Computed values

## H2_ads on nickel (111)
optB88-vdW//rev-vdW-DF2 results
remark: the same calculation in rev-vdW-DF2 missed its lab check
adsorption energy E_ads (negative = bound): -0.20 eV

## the gas-phase dissociation CHI3⁻ → CI3 + H⁻
ωB97M-V//ωB97X-D3(BJ) results
remark: not checked against measurements
energy of dissociation at 0 K: 4.62 eV

## yttrium-doped wurtzite Al0.67Sc0.33N (12.5% of cation sites), cell and ions relaxed to zero stress, single Al26Sc16Y6N48 SQS cell
r2SCAN+rVV10 results
volume/cation: 24.56 Å3
ratio of lattice constants c/a: 1.485
internal parameter u averaged over the cell: 0.4057

## TiO2 (amorphous), reaction Ti-O + H2 → Ti-H + H-O of one molecule with one Ti-O bond, attack at the Ti of one TiO6 unit, 1.92 Å bond taken as typical, leaving O shared by 3 Ti at 97° and 155° to this bond
PBE0-D3(BJ) on r2SCAN+rVV10 geometries results
remark: barely checked against measurements; a learned potential made the glass; other bonds change too; probably about 0.2 eV too low, to judge by coupled cluster on molecules; the search is unsure in glasses with a metal; reducing the cations instead may be far more favourable; the attacked bond doesn't fully break
transition-state energy relative to the gas-phase molecule and pristine glass: 1.82 eV
activation energy E_a from the lowest-energy pre-reaction state at the bond: 1.16 eV

## alpha-Al2O3 in R-3c, interstitial Ru, net spin 1 μB at charge +3 and 0 μB at charge +2, in a metastable form at charge +3
DD-r2SCAN results
remark: such barriers missed their lab check, and real ones can be far lower
activation barrier for capture of a hole at charge +2, Marcus model: 0.55 eV

## palladium silicide in P-62m, unsupported (10-10) film with a thickness of 1.12 nm, made, 14 atomic layers thick, Pd surface and Si subsurface layers on each side, 0.34 Å apart before relaxation
DFT (r2SCAN) results
remark: not checked against measurements
per-atom excess energy E_exc vs. bulk (0 K): 0.242 eV/atom
excess energy normalized by the nominal surface area at 0 K: 1.54 J/m2

## the reaction TaCp(CO)4* + H* → Ta(CO)4* + CpH* on Al-terminated Al3Ta(110)
rev-vdW-DF2 results
remark: this method puts whole depositions too far uphill
energy of reaction with all species adsorbed separately: -0.98 eV

## interstitial F in amorphous In-Zn oxide (In:Zn = 1:3), at a site where it rests at charge -1 as a fluoride ion, with F bonded to Zn at 2.04 Å, In at 2.31 Å, Zn at 2.36 Å, Fermi level at the conduction band minimum, against ½F2
DD-PBE0 results
remark: a learned potential made the glass; not checked against measurements; one site in one model
defect formation energy, q = -1: -3.21 eV

## α-cristobalite SiO2(101) with 4.9 single silanols per nm², reaction O-Si(SiCl3)Cl2* + NH3 → O-Si(SiCl3)Cl(NH2)* + HCl (co-reactant's ligand exchange; following O-H* + Si2Cl6 → O-Si(SiCl3)Cl2* + HCl; the grafted Si is bonded to one O of the surface; SiCl3 = trichlorosilyl), 1.63 nm² cell
ωB97M-V//r2SCAN+rVV10 with a CCSD(T) cluster correction results
remark: not checked against measurements
precursor-state adsorption energy before reaction (negative = bound): -0.81 eV
overall reaction energy, from separated reactants to separated products: 0.15 eV
energy of the adsorbed products relative to the separated reactants, before desorption: -0.16 eV
product desorption energy: 0.31 eV

## MoNi3 in Pmmn, with the a axis shorter than b
r2SCAN + Boltzmann transport results
remark: this method missed its lab check
λ_a at 295 K, electron mean free path from (ρλ)_a/ρ_ph,a: 4.41 nm
electron mean free path in the b direction at 295 K, as the ρλ product over the electron-phonon resistivity: 4.89 nm
c-axis electron mean free path at 295 K, ρλ/ρ_ph: 4.79 nm
current-weighted electron mean free path along the a axis at 295 K: 5.26 nm
current-weighted electron MFP along b at 295 K: 5.31 nm
λ_e along c (current-weighted, T = 295 K): 5.95 nm

## anatase TiO2 with 1 Ca for Ti and 2 Ta for Ti in 16 formula units, lowest arrangement found, stress-free, space group P1, the ideal anatase cell's axes a ≤ b
PBEsol on r2SCAN+rVV10 geometries results
remark: this method missed its lab check
electronic dielectric constant along a: 6.36
optical dielectric constant along the b axis: 6.33
ε_∞ along c: 5.79

## gaseous ZnCl2(OMe2), name: dichloro(dimethyl ether)zinc
binary-encounter-Bethe (BEB) theory on Hartree-Fock orbitals with an ωB97M-V threshold results
remark: not checked against measurements
total ionisation cross section σ_ion for 100 eV electrons: 15.4 Å²
total ionisation cross section σ_ion for 200 eV electrons: 12.6 Å²
total ionisation cross section σ_ion for 500 eV electrons: 7.71 Å²
total ionisation cross section σ_ion for 1000 eV electrons: 4.79 Å²

## Al(N(CH3)2) adsorbed on Al-terminated θ-CuAl2(001)
rev-vdW-DF2 results
total net Bader charge summed over the adsorbate atoms: -0.25 e
work function change upon adsorption at one adsorbate per 1.46 nm²: -0.31 eV
upper end of the adsorbate's harmonic vibrational spectrum: 2996 cm⁻¹

## a-InGaZnO4, O atom (bonded to 2 Ga and 1 Zn at 1.85 to 1.93 Å), defect-free quenched configuration #4
HSE06 on r2SCAN geometries results
remark: such values missed their lab check; a learned potential made the glass
¹⁷O NMR quadrupolar coupling parameter C_Q: 3.28 MHz

## Si(001)-2×1 surface without adsorbates, band of the As-H stretch of AsH2 bonded to Ge (the higher in wavenumber of 2 such; one mode per cell) at the reacting site after the step AsH3(g) → AsH2* + H* (at neighbouring atoms of two dimers in one row (bare Ge and bare Ge)), slab model with a cell area of 2.4 nm²
rev-vdW-DF2 results
remark: the product may have lower forms
harmonic vibrational wavenumber ν̃: 2062 cm⁻¹

## clean W(110), reaction [CHO2]* + HfCp(NMe2)3 → NMe2* + [CHO2]Hf(C5H5)(NMe2)2* (HfCp(NMe2)3 = (cyclopentadienyl)tris(dimethylamido)hafnium) at a full inhibitor layer of HCOOH (bound by HCOOH → CHO2* + ½ H2; 7.4 per nm²), less one molecule per cell,, 1.48 nm² periodic slab model
optB88-vdW//r2SCAN+rVV10 results
remark: not checked against measurements; an unconfirmed saddle
TS energy relative to separated reactants: 1.65 eV
activation barrier relative to the adsorbed state: 2.83 eV